First-principles data

crystal, case, method, remark, "permeation activation energy E_P (maximum along the most favorable pathway through the glass, measured from the free gas) [eV]", "E_TS − E_min for diffusion (TS: highest point of the easiest path through the glass, min: lowest-energy site) [eV]"
amorphous SiO2 (low density), "one Ne atom, at one cell's limiting aperture, a ring window of 9 Si and 9 O atoms, centered 2.68 Å from the closest atom of the undeformed glass, nearest contact Ne–O 2.74 Å", rev-vdW-DF2 on r²SCAN+rVV10 geometries, not checked against measurements; the glass is a bond-switching model, 0.00, 0.10